DFT results

Pca2₁ HfO2 with 6.25% Ti on the cation sites (fully relaxed, single Hf30Ti2O64 SQS) was studied in PBEsol (remark: not checked against measurements), where its theoretical band gap (counting any defect levels) equals 3.00 eV.
Pca2₁ ZrO2 with 3.12% Ti on the cation sites (mechanically free, single SQS configuration Zr31TiO64, uniform polarization flip, spacer layers turn polar and polar layers turn into spacers) was studied in HSE06 on r2SCAN+rVV10 geometries (remark: the band's highest image may be no saddle; another path to the same state is lower), where its theoretical band gap (at the transition state) equals 5.28 eV.
Within r2SCAN+rVV10, Cr-doped tetragonal (P42/nmc) HfO2 with Cr on 6.25% of cation sites and compensating vacancies on 1.56% of O sites (fully relaxed, single Hf30Cr2O63 SQS) (remark: not checked against measurements; the tetragonal cell is distorted, and is tetragonal only on average) is found to have a theoretical band gap (counting any defect levels) of 2.27 eV.
Within HSE06 on r2SCAN+rVV10 geometries, Gd-doped tetragonal (P42/nmc) HfO2 with Gd on 6.25% of cation sites and compensating vacancies on 1.56% of O sites (lattice-matched to the polar phase's (111) plane under 0% biaxial strain, own minimum-energy orientation, cation disorder from a single Hf30Gd2O63 SQS) (remark: not checked against measurements; the tetragonal cell is distorted, and is tetragonal only on average; 4f levels left out) is found to have a theoretical band gap (counting any defect levels) of 6.14 eV.